First-principles data

Crystal  Symmetry  Case  Theory  Remark  Energy of formation [eV per atom]
Cd8Zn4SeS7Te4  P1  -  r2SCAN meta-GGA  -  -0.72
GaAlAs<sub>2</sub>  Cm  -  PET-MAD-S 1.6 (machine-learned potential)  -  -0.53
Mg<sub>2</sub>PCl  P-6m2  -  r2SCAN meta-GGA  -  -1.12
Cs<sub>3</sub>TlPb<sub>4</sub>Br<sub>12</sub>  Pm  -  PET-OMAD-S (machine-learned potential)  -  -1.30
GeSiO<sub>4</sub>  C222<sub>1</sub>  -  revTPSS  doubtful: it includes the strain energy of another functional's geometry  -2.15
In2SeS  P63mc  sheet, 1 layer  r2SCAN+D3(BJ)  -  -0.65
BiSb<sub>3</sub>Se<sub>6</sub>  R3m  -  PBE+D3(BJ)  -  -0.30
PbGeSe<sub>2</sub>  Pmn2<sub>1</sub>  -  rVV10  -  -0.40
PdIrCo3  P2/m  -  SevenNet-0 (machine-learned potential)  -  0.11
Zn<sub>2</sub>SiGeN<sub>4</sub>  Pc  -  PBE+D3(BJ)  doubtful: it includes the strain energy of another functional's geometry  -0.58
Al<sub>2</sub>PAs  R3m  -  revPBE+D3(BJ)  doubtful: it includes the strain energy of another functional's geometry  -0.44
Ti<sub>2</sub>SeS<sub>2</sub>Te  P3m1  -  r2SCAN+rVV10  doubtful: it includes the strain energy of another functional's geometry  -1.17
KRbCrF6  F-43m  -  LAK  -  -3.04
Bi<sub>2</sub>Sb<sub>6</sub>SeS<sub>5</sub>Te<sub>6</sub>  Pm  -  MACE-MPA-0+D3(BJ) (machine-learned potential)  -  -0.26
NiAgIn<sub>3</sub>  P3m1  -  DFT (PBE)  -  -0.05
CsRb<sub>3</sub>WSeO<sub>6</sub>  P3  -  DFT (PBE)  doubtful: it includes the strain energy of another functional's geometry  -1.60
SrBiS<sub>2</sub>F  P4/nmm  two-dimensional crystal, 1 layer  SevenNet-l3i5+D3(BJ) (machine-learned potential)  -  -1.86
Rb<sub>2</sub>Sn<sub>2</sub>O<sub>3</sub>  R-3m  -  MACE-MPA-0 (machine-learned potential)  -  -1.55
BiSbS<sub>3</sub>  C2/m  -  optB86b-vdW  doubtful: it includes the strain energy of another functional's geometry  -0.38
Zr<sub>3</sub>Ru<sub>2</sub>WSi<sub>3</sub>  Amm2  -  DFT (PBEsol)  doubtful: it includes the strain energy of another functional's geometry  -0.89
Mo<sub>6</sub>MnFeAl<sub>4</sub>  I4mm  -  PET-OMat-S (machine-learned potential)  -  -0.14
Sn<sub>2</sub>GeSi  R3m  -  PET-OMAD-S (machine-learned potential)  -  0.07
In<sub>3</sub>As<sub>2</sub>P  Cmc2<sub>1</sub>  -  DFT (PBE)  doubtful: it includes the strain energy of another functional's geometry  -0.21
Hf<sub>3</sub>ZrO<sub>8</sub>  I-42m  -  SevenNet-0 (machine-learned potential)  -  -3.49
Si<sub>7</sub>Ge<sub>5</sub>N<sub>16</sub>  P1  -  DFT (PBEsol)  doubtful  -0.82
PtTe  R-3m  -  MACE-MPA-0 (machine-learned potential)  -  -0.39
NbVMoO8  Cm  -  DFT (PBEsol)  -  -2.34
In<sub>3</sub>Ga<sub>2</sub>AlN<sub>6</sub>  P3m1  -  PET-OMat-S (machine-learned potential)  -  -0.31
Sn3S5Se  R3  -  DFT (PBE)  doubtful: it includes the strain energy of another functional's geometry  -0.37
PdPtGeSi  Pm  -  DFT (PBE)  -  -0.53
TaNbN<sub>2</sub>  Pmm2  -  PET-OMAD-S (machine-learned potential)  -  -1.36
PbO-type FeTe  -  -  PET-OMat-S (machine-learned potential)  doubtful: it includes the strain energy of another functional's geometry  -0.05